First-principles data

We ran r²SCAN on Na_i migration in β-N4Si3 (charge state +1) (remark: this method missed its lab check) and found that its migration barrier (along [0 0 1]) is 0.01 eV.
We ran HSE on Ar_i migration in bulk 2H-S2W (charge state 0) (remark: r2SCAN's barrier changed by -0.38 eV from the smaller supercell to the larger, so it may not be converged in the cell's size) and found that its migration barrier (within the (0 0 1) plane) is 1.58 eV.
We ran RPA+ on HSE06's orbitals on K_i migration in rock-salt MgO (charge state +1) (remark: The lowest form's or the saddle's largest moves, in the smaller cell and then in HSE06, add up to over 0.8 Å, so HSE06's value is less sure; this method missed its lab check) and found that its migration barrier (in all three dimensions) is 1.38 eV.
When La migration by the interstitial mechanism in InP (zinc-blende, charge +3) is calculated with r²SCAN, the migration barrier (in all three dimensions) is 0.85 eV.
We ran r²SCAN on B_i migration in tetragonal O2Zr (charge state +3) (remark: With this defect the whole of the smaller supercell can distort from the tetragonal structure, and fall in r2SCAN by 0.2 eV) and found that its migration barrier (within the (0 0 1) plane) is 1.14 eV and its upper bound on the migration barrier (in all three dimensions) is 1.94 eV.
When Si_i migration in C49 Si2Ti (path: the easiest) is calculated with r2SCAN on a learned potential's paths, the migration barrier is 0.75 eV.
When Zn migration by the interstitial mechanism in Al2O3 (θ-phase, charge +2) is calculated with CCSD(T) embedded in RPA+ (remark: this method missed its lab check), the migration barrier (along [0 1 0]) is 0.98 eV.
We ran HSE06 on a learned potential's paths on Ca migration by the vacancy mechanism in Ca(N3)2 (Fddd) (charge: 2, path: the easiest) and found that its migration barrier is 1.95 eV.
We ran r2SCAN on a learned potential's paths on V migration by the vacancy mechanism in Zr2V2Rh (I4/mmm) (path: the easiest) and found that its migration barrier is 0.58 eV.
When Rh-vacancy-assisted migration of Rh-site Au in fcc Rh is calculated with r²SCAN, the migration barrier (in all three dimensions) is 1.91 eV, the top of the highest hop in which the guest moves is 1.29 eV, the activation energy of diffusion is 3.47 eV, the vacancy formation energy is 1.81 eV and the solute-vacancy binding energy (positive if they attract) is 0.24 eV.
We ran RPA+ on HSE06's orbitals on Ca migration by the interstitial mechanism in AlAs (zinc-blende, charge +2) and found that its migration barrier (in all three dimensions) is 1.56 eV.
When Br_i migration in wurtzite GaN (charge state -1) is calculated with HSE (remark: this method missed its lab check), the migration barrier (in all three dimensions) is 1.32 eV.
When Ta_i migration in bixbyite In2O3 (charge state +5) is calculated with RPA+ on HSE06's orbitals (remark: In r2SCAN a form with the displaced host atom further from the guest, or the host further rearranged, lies up to 1.2 eV below the lowest compact form; this method missed its lab check), the migration barrier (in all three dimensions) is 1.61 eV.
We ran r²SCAN on Au_i migration in zinc-blende CdTe (charge state +1) and found that its migration barrier (in all three dimensions) is 0.49 eV.
When B migration by the vacancy mechanism in SiC (4H, on Si's site, paired with a vacancy of Si, charge 0, unpaired electrons: 1) is calculated with RPA+ on HSE06's orbitals (remark: The program warned of lost_moment; this method missed its lab check), the migration barrier (within the (0 0 1) plane) is 7.21 eV.
We ran HSE on Ag_i migration in ordered zinc-blende In0.5Ga0.5As (charge state +1) and found that its migration barrier (in all three dimensions) is 0.37 eV.
We ran CCSD(T) embedded in RPA+ on Cl_i migration in diamond-cubic Ge (charge state +1) (remark: The program warned of gap_may_close; The program warned of embedding_orbital_count_uncertain and gap_may_close; not checked against measurements) and found that its migration barrier (in all three dimensions) is 1.81 eV.
We ran r²SCAN on Fe_i migration in rutile O2Sn (charge state +2, unpaired electrons: 4) (remark: In r2SCAN, at the highest saddle, a mostly filled level lies 0.29 eV above the host's conduction edge, so with that method's gap the defect may not hold this charge there) and found that its migration barrier (along [0 0 1]) is 0.52 eV and its upper bound on the migration barrier (in all three dimensions) is 1.28 eV.
We ran r²SCAN on interstitial vanadium diffusion in ordered zinc-blende Si0.5Ge0.5 (charge state 0, unpaired electrons: 1) (remark: If the spin changes on the way, to 5 unpaired electrons, the barrier in r2SCAN could be as low as 0.89 eV; If the spin changes on the way, to 5 unpaired electrons, the barrier in HSE06 could be as low as 0.68 eV; If the spin changes on the way, to 3 unpaired electrons, the barrier in r2SCAN could be as low as 1.07 eV; If the spin changes on the way, to 3 unpaired electrons, the barrier in HSE06 could be as low as 0.86 eV) and found that its migration barrier (in all three dimensions) is 1.38 eV.
We ran HSE on Fe_i migration in diamond-cubic Si (charge state +1, unpaired electrons: 3) (remark: The lowest form's or the saddle's largest moves, in the smaller cell and then in HSE06, add up to over 0.8 Å, so HSE06's value is less sure) and found that its migration barrier (in all three dimensions) is 0.62 eV.
When interstitial vanadium diffusion in polar orthorhombic HfO2 (charge state +2, unpaired electrons: 3) is calculated with HSE (remark: r2SCAN's barrier changed by +0.32 eV from the smaller supercell to the larger, so it may not be converged in the cell's size; this method missed its lab check), the migration barrier (along [0 0 1]) is 3.13 eV.
When Ag (phase not stated) is measured, the activation energy of diffusion is 209 kJ/mol (for V, 1012 to 1218 K, radiotracer). We ran r²SCAN on Ag-vacancy-assisted migration of Ag-site vanadium in fcc Ag and found that its migration barrier (in all three dimensions) is 0.72 eV, its top of the highest hop in which the guest moves is 0.72 eV, its activation energy of diffusion is 1.57 eV, its vacancy formation energy is 0.86 eV and its solute-vacancy binding energy (positive if they attract) is 0.01 eV.
We ran HSE on P migration by the interstitial mechanism in WSe2 (P63/mmc) (bulk 2H, charge 0, unpaired electrons: 1) and found that its migration barrier (within the (0 0 1) plane) is 2.06 eV.
We ran r2SCAN on a learned potential's paths on In migration by the interstitial mechanism in BaRhIn4 (Pmma) (path: the easiest) and found that its migration barrier is 0.13 eV.
We ran RPA+ on r2SCAN's orbitals on K_i migration in zircon-type HfO4Si (charge state +1) (remark: this method missed its lab check) and found that its migration barrier (along [0 0 1]) is 0.04 eV.
We ran r²SCAN on B_i migration in hexagonal La2O3 (charge state +3) (remark: The lowest form's or the saddle's largest moves, in the smaller cell and then in HSE06, add up to over 0.8 Å, so HSE06's value is less sure; At the lowest form, HSE06 distorts the whole of the smaller supercell about twice as far as r2SCAN does) and found that its migration barrier (within the (0 0 1) plane) is 1.19 eV and its upper bound on the migration barrier (in all three dimensions) is 2.77 eV.
When Ba_i migration in Ba2CrNbS6 (No. 12) (ion charge: 2, path: the easiest) is calculated with HSE06 on a learned potential's paths, the migration barrier is 1.11 eV.
We ran r2SCAN+U on a learned potential's paths on migration of the Li vacancy in F6FeLiMn (No. 150) (ion charge: 1, path: the easiest) and found that its migration barrier is 0.50 eV.
When migration of the Na vacancy in rock-salt ClNa (charge state -1) is calculated with CCSD(T) embedded in RPA+, the migration barrier (one hop, over the shortest distance, 3.97 Å) is 0.66 eV.
We ran HSE06 on a learned potential's paths on migration of the S vacancy in S3Sc2 (No. 70) (ion charge: -2, path: the easiest) and found that its migration barrier is 1.65 eV.
When He_i migration in bulk 2H-MoS2 (charge state 0) is calculated with HSE (remark: this method missed its lab check), the migration barrier (within the (0 0 1) plane) is 0.81 eV.
When O-vacancy-assisted migration of O-site C in rutile O2Ti (charge state 0) is calculated with HSE (remark: The test that the top is a first-order saddle didn't settle), the migration barrier (in all three dimensions) is 1.49 eV and the top of the highest hop in which the guest moves is 1.25 eV.